First-principles data

P diffusing along the (10-13)[1-210] STGB of hcp Ru; PBEsol (remark: the same calculation in r2SCAN missed its lab check); Ea along [1-210], with any defect formation energy included: 3.04 eV; Ea along [30-3-2], with any defect formation energy included: 4.38 eV; minimum activation energy over directions, referenced to bulk diffusion: -0.92 eV; activation energy of the triple product sδD_gb minus that of bulk diffusion (easiest direction): -2.00 eV
ordered Hf0.5Zr0.5O2 (Pc), silicon-tantalum pair (Si_{Hf}–Ta_{Hf}), polar orthorhombic phase, Hf and Zr in alternate (001) planes, charge +1, C1 symmetry, atom: the defect's Si, with 4 O as neighbours; r2SCAN; largest wavenumber from the one-atom partial Hessian (rest of the lattice frozen): 631 cm⁻¹; Einstein wavenumber along the intermediate principal axis (all other atoms fixed): 604 cm⁻¹; Einstein wavenumber along the softest principal axis (all other atoms fixed): 514 cm⁻¹
Ni(CH2CHCH2)Cp adsorbed on Si-terminated NiSi2(111) precovered with 7.8 Cl per nm², 1.15 nm² cell; rev-vdW-DF2 (remark: a rough estimate, and no saddle; the path's top lies elsewhere); E_pen through the adlayer (relative to the gas phase): 1.68 eV
amorphous Ga-Zn-O with Ga:Zn = 1:2, O atom (bonded to 1 Ga and 3 Zn; 3.89 Å from the defect) at an O vacancy (charge +2; the missing O was bonded to 1 Ga and 3 Zn; nearest metals Zn at 2.5 Å, Zn at 2.7 Å, Zn at 2.8 Å, Zn at 2.9 Å and Ga at 3.0 Å); LAK on r2SCAN geometries (remark: such values missed their lab check; a learned potential made the glass; includes a lasting rearrangement of the glass); electric quadrupole coupling constant C_Q of the O-17 nucleus: -3.28 MHz
zinc blende InP (F-43m), tin-vacancy pair (Sn_{In}–V_{In}), charge -2, atom: Sn with 4 P at 2.49 to 2.55 Å, part of the defect; HSE06 ΔSCF on r2SCAN geometries (remark: such values missed their lab check, which had only other elements; one k-point can split like atoms by about 0.3 eV); Sn 3d core-level binding energy shift relative to substitutional Sn on the In site in charge state +1: -0.90 eV
amorphous oxide with a metal composition of In:Ga:Zn = 4:1:1, In atom (bonded to 5 O and 1 H; to 6 O without the defect; 1.84 Å from the defect) at interstitial H (charge -1; as H on metal; nearest metals Zn at 1.8 Å, In at 1.8 Å, Zn at 3.2 Å, Ga at 3.4 Å and Ga at 3.7 Å); r2SCAN (remark: such values missed their lab check, which had only other elements; a learned potential made the glass; usually not the lowest form at this charge; includes a lasting rearrangement of the glass); ¹¹⁵In C_Q: 193 MHz; electric-field-gradient (EFG) asymmetry η: 0.87
a-SiO2 surface at a coverage of 4.1 OH/nm², band of the Si-O stretch of OH bonded to Mo and Si (mixed with the Si-O stretch of OH bonded to Si; one mode per cell) at the reacting site before the step O-H* + O-MoOCl3* → (O)2MoOCl2* + HCl (earlier: MoOCl4 binds at O-H and loses Cl as HCl), cell area 1.5 nm²; rev-vdW-DF2 (remark: such values missed their lab check in r2SCAN+rVV10; one small patch, and a learned potential made the glass); harmonic frequency ω: 873 cm⁻¹
bare TiN(100), C atom (in CO; bonded to O, and to Ti of the surface) of the adsorbed product of the step W(CO)6 → W(CO)5* + CO*, coverage 0.86 per nm²; r2SCAN ΔSCF on r2SCAN+rVV10 geometries (remark: its lab check passed, but had no case like this; the program warned about the relaxation's electronic state; the product may have lower forms); binding energy of the C 1s photoemission line (zero at the Fermi level, calibrated using one measured line): 285.90 eV